First-principles data

Task: estimate the PBE+D3 result for BiLiO3 (space group R-3).
Answer: hole conductivity effective mass (directional harmonic mean) 3.271 m_0, Hill shear modulus 27.25 GPa, E_VRH 72.41 GPa, total-energy difference E − E_R-3c -16.39 meV per atom and polycrystalline Poisson's ratio ν (Hill average) 0.329

Q: What does TPSS give for Ga3AlP2As2 (space group R3m)?
A: The hole conductivity effective mass (directional harmonic mean) is 0.174 m_0.

Q: What does DFT (LDA) give for Cd3Te4Zn (space group Pm)?
A: The hole conductivity effective mass (directional harmonic mean) is 0.141 m_0.

Task: estimate the DFT-PBEsol result for Ba2O6SnTi (space group Fm-3m) (remark: doubtful).
Answer: hole conductivity effective mass (directional harmonic mean) 1.080 m_0

Task: estimate the DFT (LDA) result for As3Ba5H (space group P63/mcm).
Answer: hole conductivity effective mass (directional harmonic mean) 0.204 m_0

Q: What does RPBE give for BiCl9SbTl3 (space group P3m1)?
A: The hole conductivity effective mass (directional harmonic mean) is 0.906 m_0.

Q: What does optB88-vdW give for Mo3S3Te5W (space group Cm) (shear strain of +3.6% between the [010] and [001] directions)?
A: The hole conductivity effective mass (directional harmonic mean) is 1.951 m_0.

Q: What does DFT (LDA) give for Cd2MgTe4Zn (space group Cm) (-1% [001] uniaxial strain)?
A: The hole conductivity effective mass (directional harmonic mean) is 0.193 m_0.

Q: What does PBE+D3(BJ) give for ClHgI (space group P-4m2) (shear strain of +3% between the [100] and [001] directions) (remark: doubtful)?
A: The hole conductivity effective mass (directional harmonic mean) is 0.554 m_0.

Q: What does DFT-PBE give for SrPbTi2O6 (space group P4/mmm) (remark: doubtful)?
A: The hole conductivity effective mass (directional harmonic mean) is 1.476 m_0.

Q: What does WC give for Sr2ScNbO6 (space group Amm2) (-1.5% biaxial strain in the (010) plane) (remark: doubtful)?
A: The hole conductivity effective mass (directional harmonic mean) is 1.422 m_0.

Task: estimate the PBE+D4 result for CdTe8Zn7 (space group R3m) ((0001) in-plane biaxial strain of +2%, no out-of-plane cell relaxation).
Answer: hole conductivity effective mass (directional harmonic mean) 0.253 m_0

Task: estimate the DFT-r2SCAN result for Ge2O8SiSn (space group C2/m) (+0.5% (001) biaxial strain).
Answer: hole conductivity effective mass (directional harmonic mean) 1.395 m_0, strain energy 0.531 meV per atom and average of the two in-plane principal stresses (tension taken as positive) 2.159 GPa

Task: estimate the PBE+U result for Mn2O6SnTi (space group R3).
Answer: hole conductivity effective mass (directional harmonic mean) 1.408 m_0 and maximum atom-resolved spin moment 4.619 μB

Task: estimate the DFT-PBEsol result for AgNaBeF4 (space group P63) (remark: doubtful).
Answer: hole conductivity effective mass (directional harmonic mean) 7.085 m_0

Q: What does DFT-PBE give for Cu2InO4Sc (space group P-3m1) (-2% (0001) biaxial strain) (remark: doubtful)?
A: The hole conductivity effective mass (directional harmonic mean) is 1.348 m_0.

Task: estimate the DFT (LDA) result for O6Si2Ti (space group C222) (-2.4% (100) biaxial strain).
Answer: hole conductivity effective mass (directional harmonic mean) 2.027 m_0, strain energy 9.113 meV per atom and average of the two in-plane principal stresses (tension taken as positive) -3.706 GPa

Q: What does r2SCAN+rVV10 give for O8SnTa2Ti (space group I-42m)?
A: The hole conductivity effective mass (directional harmonic mean) is 3.894 m_0.

Q: What does DFT (LDA) give for Hf2S3Se (space group P3m1) (under 2 GPa) (remark: doubtful: the gap is so narrow that the bands may be inverted)?
A: The hole conductivity effective mass (directional harmonic mean) is 0.269 m_0.

Task: estimate the DFT-PBEsol result for GeO4Sn (space group Pnc2) (-3% (001) biaxial strain) (remark: doubtful).
Answer: hole conductivity effective mass (directional harmonic mean) 3.305 m_0

Task: estimate the DFT-PBE result for an isolated sheet of BrGe2P.
Answer: hole conductivity effective mass (directional harmonic mean) 0.389 m_0

Q: What does r2SCAN+rVV10 give for CaO2Zn (space group P-4m2)?
A: The hole conductivity effective mass (directional harmonic mean) is 3.156 m_0.

Task: estimate the r2SCAN+rVV10 result for W3MoO8 (space group P-6m2).
Answer: hole conductivity effective mass (directional harmonic mean) 0.498 m_0, Hill shear modulus 66.92 GPa, E_VRH 168.9 GPa, elastic stiffness coefficient c11 558.5 GPa and elastic stiffness coefficient c12 192.6 GPa

Task: estimate the rSCAN result for CGa2S (space group P3m1).
Answer: hole conductivity effective mass (directional harmonic mean) 0.342 m_0

Q: What does DFT-r2SCAN give for InN2Sc (space group P3m1)?
A: The hole conductivity effective mass (directional harmonic mean) is 0.428 m_0 and the energy difference ΔE with respect to the P-3m1 ordered configuration is 7.516 meV per atom.

Q: What does rev-vdW-DF2 give for MgPbSe2 (space group P3m1)?
A: The hole conductivity effective mass (directional harmonic mean) is 0.821 m_0.

Q: What does DFT-PBEsol give for CdPbSSe (space group R3m) (+1.5% (11-20) biaxial strain)?
A: The hole conductivity effective mass (directional harmonic mean) is 0.396 m_0, the strain energy is 2.915 meV per atom and the average of the two in-plane principal stresses (tension taken as positive) is 1.383 GPa.

Q: What does PBEsol+D3(BJ)-ATM give for AsCa2H3O6 (space group P-62m) (remark: doubtful)?
A: The hole conductivity effective mass (directional harmonic mean) is 1.024 m_0.

Q: What does DFT-PBEsol give for ScGa4Al3N8 (space group Pm) (-3% uniaxial strain along [100], other dimensions held)?
A: The hole conductivity effective mass (directional harmonic mean) is 0.705 m_0, the strain energy is 10.64 meV per atom and the applied uniaxial stress (σ > 0 for tension) is -9.915 GPa.

Task: estimate the TPSS result for Si4SSe7 (space group C2).
Answer: hole conductivity effective mass (directional harmonic mean) 1.042 m_0

Q: What does DFT-PBEsol give for SnGeN2 (space group Ima2)?
A: The hole conductivity effective mass (directional harmonic mean) is 0.553 m_0.

Q: What does DFT-PBE give for SrLa2P2Cl2 (space group Cc)?
A: The hole conductivity effective mass (directional harmonic mean) is 0.675 m_0.